First-principles data

## In<sub>2</sub>Sc<sub>3</sub>N<sub>5</sub> (No. 12)
GGA-PBE results
mean distance from the In site to its 6 nearest neighbours: 2.331 Å

## NiPdPtRu (No. 47), on the lattice of FePtPdNi
GGA-PBE results
magnetic moment: 0.00 μB/atom